## Zn4InGaO7 [#194], +2% axial strain in the [1-100] direction
r2SCAN results
lowest optical phonon at the zone centre (negative if imaginary): 24.57 cm⁻¹
mean electronic relative permittivity: 4.166
long-wavelength refractive index (mean over directions): 2.041

## ordered CaS0.25Se0.75 [#123]
SCAN results
calculated smallest direct gap: 2.564 eV

## IrNiSi4 [#123]
OFR2 results
density of states within about 0.2 eV of the Fermi level: 0.187 states/eV per atom

## PbZnSe2 [#160]
HSE06 results
calculated band gap: 1.26 eV